Sc3Zr (space group P-6m2) was studied in r2SCAN-L, where its mean atomic volume equals 24.2 Å^3/atom.
Within DFT (PBEsol), PdV8 (space group I4/mmm) (at 4.5 GPa) is found to have a theoretical band gap of 0.00 eV.
Al3AsSb2 (space group P3m1) was studied in DFT-LDA, where its formation energy equals -0.23 eV/atom.
Within PET-MAD-S 1.6 (machine-learned potential), Au2GeHgTe4 (space group I-42m) (+0.5% uniaxial strain along [100]) is found to have a mean atomic volume of 31.7 Å^3/atom.